Calculated properties

Q: What does r²SCAN+rVV10 give for InSnTe [R-3m] (at 300 K)?
A: The a-axis lattice thermal conductivity is 6.0 W m-1 K-1, the b-direction phonon thermal conductivity kph is 6.0 W m-1 K-1 and the lattice thermal conductivity along the c axis is 1.3 W m-1 K-1.

Task: estimate the r2SCAN result for spinel Cu2GeO4 [I41/amd, No. 141] (at a temperature of 600 K).
Answer: a-axis lattice thermal conductivity 12 W m-1 K-1, b-direction phonon thermal conductivity kph 12 W m-1 K-1 and lattice thermal conductivity along the c axis 2.8 W m-1 K-1

Q: What does r2SCAN give for Pt6Si5 (platinum silicide) [P21/m, No. 11]?
A: The ω_max is 475 cm⁻¹, the average phonon wavenumber is 203 cm⁻¹, the first-moment Debye temperature is 389 K, the largest gap in the phonon spectrum is 11 cm⁻¹, the zero-point energy correction is 37.7 meV/atom and the constant-volume specific heat capacity at 298 K is 0.189 J/(g K).

Task: estimate the r²SCAN + SOC result for holes in Ca6Te5Se [C2/m, No. 12].
Answer: 600 K Seebeck coefficient when doped to 1e+18 carriers per cubic centimeter 548 μV K⁻¹, 600 K Seebeck coefficient when doped to 1e+19 carriers per cubic centimeter 351 μV K⁻¹, 600 K Seebeck coefficient when doped to 1e+20 carriers per cubic centimeter 168 μV K⁻¹ and 600 K Seebeck coefficient when doped to 1e+21 carriers per cubic centimeter 50 μV K⁻¹

Q: What does r²SCAN + SOC give for holes in TaSeO5 [P1] (remark: The holes are so heavy that they may hop rather than move in bands, which the calculation assumes)?
A: The peak thermoelectric power factor per relaxation time at room temperature is 7.5 ×10¹⁰ W/(m K² s), the peak thermoelectric power factor per relaxation time at 600 K is 7.3 ×10¹⁰ W/(m K² s) and the peak thermoelectric power factor per relaxation time at 900 K is 6.6 ×10¹⁰ W/(m K² s).

Task: estimate the r²SCAN+rVV10 result for Zn2In2S5 [P63mc] (at 300 K).
Answer: frequency at 50% cumulative lattice thermal conductivity for 100 nm grains 65 cm⁻¹ and frequency at 90% cumulative lattice thermal conductivity for 100 nm grains 116 cm⁻¹

Task: estimate the r2SCAN result for CoP2 (cobalt phosphide) [P21/c, No. 14].
Answer: vibrational Helmholtz free energy at 50 K 61 meV/atom, vibrational Helmholtz free energy at 100 K 60 meV/atom, vibrational Helmholtz free energy at 200 K 54 meV/atom, vibrational Helmholtz free energy at 298 K 40 meV/atom, vibrational Helmholtz free energy at 600 K -42 meV/atom and vibrational Helmholtz free energy at 1000 K -206 meV/atom

Q: What does r²SCAN+rVV10 give for RbBiS2 (rubidium bismuth sulfide) [R-3m, No. 166]?
A: The closest Bi–S contact distance is 2.85 Å and the closest Rb–S contact distance is 3.30 Å.